DFT results

r²SCAN run on hexagonal lanthanum sesquioxide, Cr-on-La substitution (Cr_La), μ_tot(q = -1) = 4 μB, μ_tot(q = -2) = 5 μB, q = -1 in a metastable atomic configuration (remark: one charge is never the lowest (negative U); the spin is unsure; the host also self-traps holes; such values missed their lab check) finished: emission FWHM at 0 K for hole capture in charge state -2 = 0.48 eV
HISS run on alpha-Al2O3 (space group R-3c), Sc on Al's site, net spin 0 μB at charge 0 and 1 μB at charge -1 (remark: such values missed their lab check) finished: emission FWHM at 0 K for hole capture in charge state -1 = 0.77 eV